{"compound": "W (110), bare", "system": "reaction [C2H3O2]* + WCl5 → Cl* + [C2H3O2]WCl4* at a full inhibitor layer of acetic acid (bound by AcOH → C2H3O2* + ½ H2; 7.4 per nm²), less one molecule per cell,, 1.48 nm² supercell, gas pressure 10 Pa", "method": "transition-state theory on r2SCAN+rVV10", "remark": "not checked against measurements; a structure isn't fully relaxed; an upper limit; each molecule is taken to wait as the bound ion; from a constrained structure, not a true saddle; the adsorbed precursor is ionized, so this holds only at about one per cell; the final products' energy is unknown; the true top may be higher; with estimated vibrations", "log10 of the net rate per site in s⁻¹ at 250 °C, for this reaction in the absence of competing ones": -8.9, "log10 of the net rate per site in s⁻¹ at 400 °C, for this reaction in the absence of competing ones": -6.8, "log10 of the net rate per site in s⁻¹ at 550 °C, for this reaction in the absence of competing ones": -5.6}
{"compound": "SiOCH, modeled as methylated amorphous SiO2 with 2.8 Si-CH3 and 1.4 OH per nm²", "system": "reaction O-H* + TaCl5 → O-TaCl4* + HCl at a full inhibitor layer of (dimethylamino)trimethylsilane (bound by SiMe3(NMe2) + H* → SiC3H9* + C2H7N; 0.7 per nm²), 1.45 nm² supercell, gas pressure 10 Pa", "method": "transition-state theory on HSE06-D3(BJ)//r2SCAN+rVV10", "remark": "not checked against measurements; one patch of a glass that a learned potential made; the slab may have a lower form; with estimated vibrations", "log10 of the net rate per site in s⁻¹ at 250 °C, for this reaction in the absence of competing ones": -14.6, "log10 of the net rate per site in s⁻¹ at 400 °C, for this reaction in the absence of competing ones": -11.5, "log10 of the net rate per site in s⁻¹ at 550 °C, for this reaction in the absence of competing ones": -9.5}
{"compound": "Ru (0001), bare", "system": "reaction RuO4 → RuO3* + O* at a full inhibitor layer of benzotriazole (bound by benzotriazole → C6H5N3*; 1.9 per nm²), less one molecule per cell,, 1.57 nm² supercell, gas pressure 10 Pa", "method": "transition-state theory on r2SCAN+rVV10", "remark": "not checked against measurements; from a constrained structure, not a true saddle; with estimated vibrations", "log10 of the net rate per site in s⁻¹ at 150 °C, for this reaction in the absence of competing ones": 4.3, "log10 of the net rate per site in s⁻¹ at 250 °C, for this reaction in the absence of competing ones": 4.3, "log10 of the net rate per site in s⁻¹ at 350 °C, for this reaction in the absence of competing ones": 4.2}
{"compound": "a-Si3N4 surface bearing 4.3 NH2 groups and 4.3 NH groups per nm²", "system": "reaction Mo(CO)6 → Mo(CO)5* + CO at a full inhibitor layer of CF3COOH (bound by CF3COOH + NH2* → C2O2F3* + NH3; 3.4 per nm²), less one molecule per cell,, 1.16 nm² supercell, gas pressure 10 Pa", "method": "transition-state theory on HSE06-D3(BJ)//r2SCAN+rVV10", "remark": "not checked against measurements; its edge-sharing tetrahedra may be unusually reactive; one patch of a glass that a learned potential made; the slab has a lower form; with estimated vibrations", "log10 of the net rate per site in s⁻¹ at 150 °C, for this reaction in the absence of competing ones": -11.6, "log10 of the net rate per site in s⁻¹ at 250 °C, for this reaction in the absence of competing ones": -9.6, "log10 of the net rate per site in s⁻¹ at 350 °C, for this reaction in the absence of competing ones": -8.2}
{"compound": "amorphous HfO2 with 6.7 OH per nm²", "system": "reaction C4H4N* + H* → pyrrole at a full inhibitor layer of pyrrole (bound by pyrrole + OH* → C4H4N* + H2O; 3.3 per nm²), 1.19 nm² cell", "method": "transition-state theory on r2SCAN+rVV10", "remark": "this method missed its lab check on layers' densities and losses; one patch of a glass that a learned potential made; the loss may only thin the layer", "log10 of the net rate per site in s⁻¹ at 150 °C, for this reaction in the absence of competing ones": 5.3, "log10 of the net rate per site in s⁻¹ at 250 °C, for this reaction in the absence of competing ones": 7.4, "log10 of the net rate per site in s⁻¹ at 350 °C, for this reaction in the absence of competing ones": 8.7, "log10 of the net rate per site in s⁻¹ at 450 °C, for this reaction in the absence of competing ones": 9.4}